Computed values

| Formula | Space group | Case | Functional | Density of states within about 0.2 eV of the Fermi level [states/eV per atom] | Mean Fermi velocity [10⁵ m/s] |
|---|---|---|---|---|---|
| rhombohedral Cd2SeTe | R-3m, #166 | at the lattice parameters of Sn2SeTe | revPBE | 0.362 | 3.577 |